{"compound": "hexagonal ordered YIn0.5Ga0.5Se3", "space_group": "P-6m2", "system": "at 4 GPa", "method": "HSE06", "calculated smallest direct gap [eV]": 0.510}
{"compound": "orthorhombic RuVO4", "space_group": "Cmmm", "method": "CHGNet 0.3.0 (machine-learned potential)", "remark": "doubtful: it relaxed to a cell whose proportions differ from the given one's by over 8%", "bulk modulus [GPa]": 180}
{"compound": "cubic KAgVF6", "space_group": "F-43m", "system": "on the lattice of KNaVF6", "method": "PBE", "calculated band gap [eV]": 0.00}
{"compound": "TiZr2O6", "space_group": "Immm", "system": "at 6 GPa", "method": "MACE-MPA-0 (machine-learned potential)", "remark": "without LO-TO splitting", "highest zone-center phonon frequency [cm⁻¹]": 651}
{"compound": "trigonal Ta3Nb2VN6", "space_group": "P3", "method": "r2SCAN+SOC", "density of states within about 0.4 eV of the Fermi level [states/eV per atom]": 0.138}
{"compound": "ScLaBiAlO6", "space_group": "R3", "method": "PBE", "remark": "doubtful: it includes the strain energy of another functional's geometry", "formation energy [eV per atom]": -2.69}
{"compound": "HfIr3", "space_group": "Pm-3m", "method": "PET-OMat-S (machine-learned potential)", "formation energy [eV per atom]": -0.81}
{"compound": "trigonal TaMo3S4Se4", "space_group": "P3m1", "method": "LDA", "density of states within about 0.4 eV of the Fermi level [states/eV per atom]": 0.212}
{"compound": "InAlO3", "space_group": "R3c", "method": "LAK", "hole mass (harmonic mean over directions) [m_e]": 2.774}
{"compound": "orthorhombic AlCu", "space_group": "Imma", "method": "PET-MAD-S 1.6 (machine-learned potential)", "energy relative to the R-3m order [meV/atom]": 4.203}
{"compound": "rhombohedral LaYAl2O6", "space_group": "R32", "system": "at 8 GPa", "method": "PBE", "lattice constant a [Å]": 5.295, "lattice constant c [Å]": 12.82, "density [g/cm³]": 6.048, "mean distance to the nearest neighbour [Å]": 1.978}
{"compound": "cubic Fe21In2P6", "space_group": "Fm-3m", "method": "PBE", "lattice constant a [Å]": 11.25}